InS (indium monosulfide), two-dimensional crystal, +1.6% in-plane uniaxial strain perpendicular to the shortest lattice vector by LDA (remark: doubtful) → hole mass (harmonic mean over directions) 3.765 m_e
Fe2CoPtB2 [Cm, No. 8] by WC (remark: doubtful: it includes the strain energy of another functional's geometry) → energy of formation -0.24 eV per atom
SnPb2CGe2 [I-4m2, No. 119] by PET-OMat-S (machine-learned potential) → lowest optical phonon at the zone centre (negative if imaginary) 40.38 cm⁻¹
TiSiO4 (titanium orthosilicate) [F-43m, No. 216] by PBE (remark: without LO-TO splitting) → top optical phonon 1050 cm⁻¹